Simulation summary

Task: estimate the B3LYP result for InAlPSb [Pmm2].
Answer: lowest optical phonon at the zone centre (negative if imaginary) 41.34 cm⁻¹

Q: What does HSE06 give for Ga2Al2As3Sb [Cmm2] (+1% uniaxial strain along [010])?
A: The lowest optical phonon at the zone centre (negative if imaginary) is 73.37 cm⁻¹.